{"compound": "gaseous SbH2(SH)", "system": "name: dihydrido(sulfanyl)antimony", "method": "binary-encounter-Bethe (BEB) theory on G0W0 levels//ωB97X-D3(BJ)", "remark": "not checked against measurements", "incident electron energy at maximum ionization cross section [eV]": 56}
{"compound": "gaseous ZnEt(OtBu)", "system": "name: (tert-butoxo)(ethyl)zinc", "method": "binary-encounter-Bethe (BEB) theory on G0W0 levels//ωB97X-D3(BJ)", "remark": "not checked against measurements", "incident electron energy at maximum ionization cross section [eV]": 80}
{"compound": "gaseous Al(NEtMe)3", "system": "name: tris(ethylmethylamido)aluminium", "method": "binary-encounter-Bethe (BEB) theory on G0W0 levels//ωB97X-D3(BJ)", "remark": "not checked against measurements", "incident electron energy at maximum ionization cross section [eV]": 72}
{"compound": "gaseous Mg(NMe2)2", "system": "name: bis(dimethylamido)magnesium", "method": "binary-encounter-Bethe (BEB) theory on G0W0 levels//ωB97X-D3(BJ)", "remark": "not checked against measurements", "incident electron energy at maximum ionization cross section [eV]": 70}
{"compound": "gaseous Si(NC4H8)", "system": "name: (pyrrolidino)silicon", "method": "binary-encounter-Bethe (BEB) theory on G0W0 levels//ωB97X-D3(BJ)", "remark": "not checked against measurements", "incident electron energy at maximum ionization cross section [eV]": 67}
{"compound": "gaseous i-C3F7I", "system": "name: heptafluoro-2-iodopropane", "method": "binary-encounter-Bethe (BEB) theory on G0W0 levels//ωB97X-D3(BJ)", "remark": "not checked against measurements", "incident electron energy at maximum ionization cross section [eV]": 100}
{"compound": "gaseous GeH3Ph", "system": "name: phenylgermane", "method": "binary-encounter-Bethe (BEB) theory on G0W0 levels//ωB97X-D3(BJ)", "remark": "not checked against measurements", "incident electron energy at maximum ionization cross section [eV]": 68}
{"compound": "gaseous Si(OH)2", "system": "name: dihydroxosilicon", "method": "binary-encounter-Bethe (BEB) theory on G0W0 levels//ωB97X-D3(BJ)", "remark": "not checked against measurements", "incident electron energy at maximum ionization cross section [eV]": 80}
{"compound": "gaseous GeCl(OMe)", "system": "name: chloro(methoxo)germanium", "method": "binary-encounter-Bethe (BEB) theory on G0W0 levels//ωB97X-D3(BJ)", "remark": "not checked against measurements", "incident electron energy at maximum ionization cross section [eV]": 71}
{"compound": "gaseous i-C3F7OCH3", "system": "name: heptafluoroisopropyl methyl ether", "method": "binary-encounter-Bethe (BEB) theory on G0W0 levels//ωB97X-D3(BJ)", "remark": "not checked against measurements", "incident electron energy at maximum ionization cross section [eV]": 112}
{"compound": "gaseous GeCl3(O2CH)", "system": "name: trichloro(formato)germane", "method": "binary-encounter-Bethe (BEB) theory on G0W0 levels//ωB97X-D3(BJ)", "remark": "not checked against measurements", "incident electron energy at maximum ionization cross section [eV]": 77}
{"compound": "gaseous GeBr3", "system": "name: tribromogermyl radical", "method": "binary-encounter-Bethe (BEB) theory on G0W0 levels//ωB97X-D3(BJ)", "remark": "not checked against measurements", "incident electron energy at maximum ionization cross section [eV]": 59}